Calculated properties

rhombohedral PbHgS2 (lead mercury sulfide) [No. 160]; GLLB-SC; hole effective mass mh* harmonically averaged over directions 0.824 m₀
tetragonal strontium titanium trioxide (SrTiO3) [No. 99], in the BaTiO3 lattice; PBE; calculated lowest direct bandgap 2.553 eV; vs experiment: unstrained SrTiO3 (cubic perovskite): smallest direct gap 3.75 eV (Γ-Γ)
K2PbIF6 [Fm-3m]; PET-MAD-S 1.6 (machine-learned potential); lowest zone-centre optic mode frequency (negative when imaginary) -106.8 cm-1
monoclinic La2RuAlO6 (lanthanum ruthenium aluminum oxide) [No. 12]; RPBE (remark: doubtful: it includes the strain energy of another functional's geometry); ΔEf -2.58 eV atom⁻¹
trigonal Na2Mn6AgO12 (sodium manganese silver oxide) [No. 147]; r2SCAN; largest local spin magnetic moment μ_spin 3.480 Bohr magnetons
Zr3NbC4 [Pm-3m]; PET-OMat-S (machine-learned potential); Voigt–Reuss–Hill shear modulus 167.1 GPa; VRH-averaged elastic modulus E 404.0 GPa; stiffness matrix element C11 487.6 GPa; stiffness matrix element C12 103.4 GPa; stiffness matrix element C44 152.2 GPa; Poisson's ratio (Hill) 0.209
tetragonal Li6O2ClI [No. 123]; MACE-MPA-0 (machine-learned potential); lowest zone-centre optic mode frequency (negative when imaginary) 55.74 cm-1
monoclinic Ga3AlSbAs3 [No. 6]; GFN1-xTB (tight binding) (remark: without LO-TO splitting); highest optical phonon frequency at Γ 335 cm-1
hexagonal Pd6AlBBi [No. 174], uniaxially strained by -3.6% along [0001]; r2SCAN; cell length a 7.167 Å; cell parameter along the c axis 3.019 Å; volumetric mass density 10.95 g cm⁻³; average distance from each atom to its closest neighbor 2.405 Å; shortest bond length from Pd to its first coordination sphere 2.213 Å; distance from palladium to the furthest atom in its first coordination sphere 2.487 Å
monoclinic Zr2Ni2Ge3Si [No. 6]; MACE-MPA-0 (machine-learned potential); Voigt–Reuss–Hill shear modulus 44.55 GPa; VRH-averaged elastic modulus E 118.7 GPa; Poisson's ratio (Hill) 0.333; vL (polycrystal) 4.978 km/s; S-wave velocity of the polycrystalline material 2.493 km/s; ΘD (elastic) 331.8 K
trigonal GaIn2N3 (gallium indium nitride) [No. 156]; PET-MAD-S 1.6 (machine-learned potential); stiffness matrix element C44 55.15 GPa; Poisson's ratio (Hill) 0.312; calculated Vickers hardness (empirical relation) 9.792 GPa; vL (polycrystal) 5.968 km/s; S-wave velocity of the polycrystalline material 3.117 km/s; ΘD (elastic) 429.2 K
tetragonal La3TiAl2O9 (lanthanum titanium aluminum oxide) [No. 123], +2% (001) biaxial strain; PET-OMat-S (machine-learned potential); elastic strain energy 9.420 meV/atom; average of the two in-plane principal stresses (tension taken as positive) 6.280 GPa